Task: estimate the r2SCAN result for L12 Mg3Sn (remark: doubtful).
Answer: DOS within ~0.4 eV of EF 0.400 states/eV per atom

Task: estimate the r2SCAN result for the (110) surface of Fe2CoMn in P4/mmm (5.9 Å film).
Answer: D(EF) 0.774 states/eV per atom, spin polarisation near the Fermi level -55.04 % and highest spin moment of any atom 3.607 Bohr magnetons

Q: What does PET-MAD-S 1.6 (machine-learned potential) give for the neutral F_i defect in clausthalite (PbSe) (Se-rich environment, 32 atoms per supercell)?
A: The defect formation energy is -2.83 eV.

Q: What does PBEsol give for the InScO3(100) surface in C2/m, monoclinic (thickness t = 23.0 Å)?
A: The VBM depth below vacuum is 6.20 eV.